Simulation summary

Task: estimate the r²SCAN result for CaPd4P2 (space group P4_2/mnm, No. 136).
Answer: product of resistivity and electron mean free path along the least favourable axis 17.4 ×10⁻¹⁶ Ω m²

Task: estimate the r²SCAN result for Ti3RhZn2 (space group P4mm, No. 99).
Answer: product of resistivity and electron mean free path along the least favourable axis 138 ×10⁻¹⁶ Ω m²

Task: estimate the r²SCAN result for Y2Ni2Ga (space group Immm, No. 71).
Answer: product of resistivity and electron mean free path along the least favourable axis 27.3 ×10⁻¹⁶ Ω m²

Q: What does r²SCAN give for La2CoAu (space group R-3m, No. 166)?
A: The product of resistivity and electron mean free path along the least favourable axis is 29.0 ×10⁻¹⁶ Ω m².

Q: What does r²SCAN give for Sc2Rh3Si (space group R-3m)?
A: The product of resistivity and electron mean free path along the least favourable axis is 20.0 ×10⁻¹⁶ Ω m².

Task: estimate the r²SCAN result for Sc6CrRu5 (space group Cmmm).
Answer: product of resistivity and electron mean free path along the least favourable axis 13.7 ×10⁻¹⁶ Ω m²

Q: What does r²SCAN give for Sr4Pd3Ga (space group Pmm2)?
A: The product of resistivity and electron mean free path along the least favourable axis is 58.0 ×10⁻¹⁶ Ω m².

Task: estimate the r²SCAN result for Y3RhIr2Al2Sn (space group Amm2, No. 38).
Answer: product of resistivity and electron mean free path along the least favourable axis 38.0 ×10⁻¹⁶ Ω m²

Q: What does r²SCAN give for WCo3 (space group P-6m2, No. 187)?
A: The product of resistivity and electron mean free path along the least favourable axis is 39.0 ×10⁻¹⁶ Ω m².

Task: estimate the r²SCAN result for Ca2InGa2 (space group C2/m, No. 12).
Answer: product of resistivity and electron mean free path along the least favourable axis 47.1 ×10⁻¹⁶ Ω m²

Task: estimate the r²SCAN+rVV10 result for IrS4 (space group P2_1/c, No. 14).
Answer: product of resistivity and electron mean free path along the least favourable axis 76.4 ×10⁻¹⁶ Ω m²

Q: What does r²SCAN give for Ca2Au3InAl4 (space group P-4m2, No. 115)?
A: The product of resistivity and electron mean free path along the least favourable axis is 20.7 ×10⁻¹⁶ Ω m².

Q: What does r²SCAN give for Ca5MgPd6 (space group Immm)?
A: The product of resistivity and electron mean free path along the least favourable axis is 18.1 ×10⁻¹⁶ Ω m².

Q: What does r²SCAN give for Ti6RhP2 (space group P-62m)?
A: The product of resistivity and electron mean free path along the least favourable axis is 22.3 ×10⁻¹⁶ Ω m².

Task: estimate the r²SCAN result for Hf4Ga3Al (space group Pmm2, No. 25).
Answer: product of resistivity and electron mean free path along the least favourable axis 28.7 ×10⁻¹⁶ Ω m²

Q: What does r²SCAN give for Bi2PdIrO8 (space group P2/m)?
A: The product of resistivity and electron mean free path along the least favourable axis is 68.1 ×10⁻¹⁶ Ω m².

Q: What does r²SCAN give for Ca3Cd2Ga (space group P-3m1)?
A: The product of resistivity and electron mean free path along the least favourable axis is 14.5 ×10⁻¹⁶ Ω m².

Q: What does r²SCAN+rVV10 give for CoSn3Te (space group P2_1, No. 4)?
A: The product of resistivity and electron mean free path along the least favourable axis is 96.3 ×10⁻¹⁶ Ω m² and the degree of transport spin polarisation is 8 %.

Task: estimate the r²SCAN result for Sr2ZnSbS5 (space group Cmc21).
Answer: product of resistivity and electron mean free path along the least favourable axis 51.8 ×10⁻¹⁶ Ω m²

Task: estimate the r²SCAN result for Ba2RhPt4Sb3 (space group P-4m2, No. 115).
Answer: product of resistivity and electron mean free path along the least favourable axis 34.7 ×10⁻¹⁶ Ω m² and degree of transport spin polarisation 11 %

Q: What does r²SCAN give for LaCo3Sn2 (space group P6_3/mmc, No. 194)?
A: The product of resistivity and electron mean free path along the least favourable axis is 37.8 ×10⁻¹⁶ Ω m².

Q: What does r²SCAN give for Ca2Ni4CuGe3 (space group P-4m2)?
A: The product of resistivity and electron mean free path along the least favourable axis is 18.7 ×10⁻¹⁶ Ω m².

Q: What does r²SCAN give for La3Pd2PtIn3 (space group P-62m, No. 189)?
A: The product of resistivity and electron mean free path along the least favourable axis is 25.7 ×10⁻¹⁶ Ω m².

Task: estimate the r²SCAN result for Y6Pd5Pt (space group Cmmm, No. 65).
Answer: product of resistivity and electron mean free path along the least favourable axis 11.4 ×10⁻¹⁶ Ω m²

Task: estimate the r²SCAN result for Sr2Au5Ga4 (space group Fmmm).
Answer: product of resistivity and electron mean free path along the least favourable axis 24.6 ×10⁻¹⁶ Ω m²

Task: estimate the r²SCAN result for Mg2Ga5Al (space group Pbam).
Answer: product of resistivity and electron mean free path along the least favourable axis 10.2 ×10⁻¹⁶ Ω m²

Task: estimate the r²SCAN result for La3Mg2Zn9 (space group Immm, No. 71).
Answer: product of resistivity and electron mean free path along the least favourable axis 35.7 ×10⁻¹⁶ Ω m²

Task: estimate the r²SCAN result for Sc2AgGa3 (space group Pmm2, No. 25).
Answer: product of resistivity and electron mean free path along the least favourable axis 22.7 ×10⁻¹⁶ Ω m² and degree of transport spin polarisation -5 %

Q: What does r²SCAN give for MnIr2Te6 (space group C2/m, No. 12)?
A: The product of resistivity and electron mean free path along the least favourable axis is 38.6 ×10⁻¹⁶ Ω m² and the degree of transport spin polarisation is 0.0 %.

Q: What does r²SCAN give for ZrPd5Zn (space group P4/mmm, No. 123)?
A: The product of resistivity and electron mean free path along the least favourable axis is 17.1 ×10⁻¹⁶ Ω m².

Task: estimate the r²SCAN result for La2MgIr4Ga3 (space group P-4m2, No. 115).
Answer: product of resistivity and electron mean free path along the least favourable axis 23.7 ×10⁻¹⁶ Ω m²

Task: estimate the r²SCAN result for LaYSn (space group I4/mmm).
Answer: product of resistivity and electron mean free path along the least favourable axis 97.6 ×10⁻¹⁶ Ω m² and degree of transport spin polarisation 51 %